{"compound": "AgGaSnSe4", "space_group": "I-4", "method": "DFT-HSE06", "min[E_CB2(k) − E_CB1(k)] for k near the CBM (HSE06, up to 5 eV) [eV]": 1.76}